{"compound": "IrCaAs", "space_group": "P-6m2, no. 187", "method": "DFT-PBEsol", "min. optical phonon freq. at Γ (imag. as negative) [cm-1]": 104.2}
{"compound": "ordered Cd0.4Zn0.6S", "space_group": "Imm2, no. 44", "method": "DFT (r2SCAN)", "min. optical phonon freq. at Γ (imag. as negative) [cm-1]": 48.01, "orientation-averaged phonon thermal conductivity at 300 K [W/m-K]": 10.56, "orientation-averaged phonon thermal conductivity at 300 K for isotopically pure material [W/m-K]": 11.03}